Simulation summary

## Si vacancy with N in place of C beside it near the interface of nitrided SiO2 on the polar faces of 4H-SiC, 3.2 Å into the 4H-SiC from interface 1, the Si face, (0001), of 4H-SiC against nitrided SiO2
HSE06 results
remark: one site in one model; the defect moves or rebonds away from this site; its rebonding leaves an atom further out short of a bond; a broken-symmetry spin state; this method missed its lab check
(+2/0) charge transition level above the VBM of 4H-SiC: 0.63 eV